First-principles data

Q: What does HSE06 give for FeF4 (I41md)?
A: The maximum atomic magnetic moment μ$_{max}$ is 3.13 Bohr magnetons, the magnetization is 0.00 T and the energy gain of the FM state over the most stable alternative spin configuration is -9 meV per magnetic atom.

Q: What does derived from perturbation theory for the dielectric response (r2SCAN) give for Bi$_2$GeTe$_4$ (R$\bar{3}$m)?
A: The largest principal refractive index is 5.76 and the ⟨Z*⟩(Bi) is 6.45 e.